Within PBE+D3(BJ), Bi4Sb2Te9 in #8 is found to have a mean spacing of the layers of 10.06 Å.
TiSnSSe3 in #6 was studied in r2SCAN+D3(BJ), where its mean spacing of the layers equals 6.027 Å.
ZnWO4 in C2/c was studied in rVV10, where its mean spacing of the layers equals 6.343 Å.
Ti2Cl3Br3 in #8 was studied in PBE+D3(BJ), where its mean spacing of the layers equals 6.146 Å.
Within PBE+D3(BJ), Bi3SbSeTe5 in #8 is found to have a mean spacing of the layers of 10.03 Å.
TaMoSe4 in #8 was studied in r2SCAN+rVV10, where its mean spacing of the layers equals 6.402 Å.
PbGeSi6C6Sn2 in #6 was studied in rVV10, where its mean spacing of the layers equals 14.67 Å.
ZrMoS4 in #8 was studied in PBE+D3(BJ), where its mean spacing of the layers equals 5.820 Å.